Simulation summary

Calculations on a zero-bias junction of w-Al0.86Sc0.14N(0001) with N-terminated NbN(111) on both sides (8 cation planes thick, ordered alloy with zigzag chains of the rarer cation, rock-salt NbN strained to fit the film, single domain, at the interface that the polarization points toward) with r²SCAN+rVV10 (remark: not checked against measurements; an electrode reconstructed; an interface reacted) yield a number of contacts per unit area between film Al and electrode N atoms of 8.2 per nm², a minimum distance between Al in the film and N in the electrode of 1.95 angstrom, a mean contact distance d(Al_film–N_electrode) of 2.04 angstrom, a number of contacts per unit area between film Sc and electrode N atoms of 3.3 per nm², a minimum distance between Sc in the film and N in the electrode of 2.34 angstrom and a mean contact distance d(Sc_film–N_electrode) of 2.37 angstrom.